With HSE06, we obtain for a (100) film of TiMo2Al2 (about 10 Å thick (on the ordered crystal's own axes), with Co for the outermost Al) a theoretical band-gap energy of 0.0 eV.

With HSE06, we obtain for orthorhombic SrN$_6$ (Fddd) a theoretical band-gap energy of 5.0 eV.